Crystal, Space group, Functional, Result
intermetallic PtAu3, P4/mmm, PET-OMAD-S (machine-learned potential), "C44 34.55 GPa; isotropic Poisson ratio (VRH) 0.432; aggregate compressional wave velocity VP 3.331 km s⁻¹; speed of sound (shear waves, polycrystal) 1.155 km s⁻¹; ΘD (elastic) 154.0 K"
intermetallic Sr3CaZn2, P4/mmm, HSE06 hybrid DFT, lowest ω_opt(Γ) (< 0 if imaginary) 46.57 cm-1